Calculated properties

At the BEEF-vdW level, a Cl-on-C substitution (Cl_C) in MAX-phase GaMo₂C (substitution level 1/8) shows an average DOS within approximately ±0.4 eV of the Fermi level of 0.574 states/eV per atom.
At the vdW-DF-cx level, AgPdSc (Cmcm) shows an average DOS within approximately ±0.2 eV of the Fermi level of 0.484 states/eV per atom.
At the PBEsol level, the (110) surface plane of zircon-type scandium arsenate (7.1 Å thin film) shows a calculated smallest direct gap of 3.178 eV.
At the r²SCAN+SOC level, MoZrGe (Pnma) shows an average DOS within approximately ±0.4 eV of the Fermi level of 0.439 states/eV per atom.